First-principles data

When Bi at the Σ5 (001) twist boundary in face-centred cubic Cu (most stable site, one solute atom per 0.64 nm²) is calculated with DFT (r2SCAN), the d_min(Bi-Cu) at the Bi solute is 2.73 angstrom, the Bader charge on the Bi solute atom is 0.16 e and the volume of the Voronoi polyhedron around the Bi solute is 15.1 Å^3.
When aqueous complex formation ([Sr(H2O)9]^2+ + C3H2O4^2- = [Sr(C3H2O4)(H2O)7] + 2 H2O) (ligand, in any protonation state: malonate) is calculated with ωB97M-V/SMD//B3LYP-D4 with no outer waters (remark: this method missed its lab check; the method's mean absolute error on like measurements is 9.3 log units), the log10 of the stability constant at 25 °C is 6.3 and the standard reaction Gibbs energy at 25 °C is -35.8 kJ/mol.